We ran HSE06 on zhangpeishanite (BaFCl) (+3.6% shear strain between [001] and [110]) and found that its computed minimum direct band gap is 6.777 eV, its strain energy per atom is 1.874 meV/atom and its σ_shear is 0.709 GPa. When YTi2Mn3 [P4/mmm, no. 123] (on the lattice of YTi2Ru3) is calculated with PBEsol+DMFT, the largest paramagnetic-state d-shell local moment at long times is 2.007 Bohr magnetons and the instantaneous d-shell moment (maximum over sites) is 2.709 Bohr magnetons.